Calculated properties

[DFT-PBEsol] C54 TiSi2 (011) twin boundary with Mo substituting for Si, 0.88 solute atoms per nm², with a the shortest axis and c the longest (remark: not checked against measurements): energy of segregation from the same kind of site in bulk TiSi2 to the most stable site (negative if bound) = -0.36 eV